When a complex of an O vacancy and Y incorporated on the Zr sublattice in zircon-type ZrSiO$_4$ (q = 0, S = 1/2, approximate Cs symmetry) is calculated with r2SCAN on HSE06 geometries (remark: this charge is never the stable one), the net spin on all the O atoms is 0.33 electrons, the net spin on all the Si atoms is 0.55 electrons, the net spin on all the Y atoms is 0.06 electrons and the net spin on all the Zr atoms is 0.07 electrons.